unsupported 6-cation-layer Hf₀.₅Zr₀.₅O₂ (1̄11) slab cleaved from the monoclinic P21/c phase, Hf and Zr in alternate planes, with 2 H2O taken up on each face, doped with 2 Gd for Hf and 1 O vacancy per 44 Å² cell, dopants in the second cation layer at the face with the higher vacuum level before doping by r²SCAN+rVV10 (remark: not checked against measurements) => average effective coordination number (ECN) of gadolinium atoms 7.0, average bond length d_avg at the Gd site 2.328 Å, avg. Gd partial charge (Bader) 2.12 e, minimum distance between gadolinium atoms 3.69 Å, shortest Gd–V_O distance 3.47 Å, avg. bond-vector change (far from dopants) 0.06 Å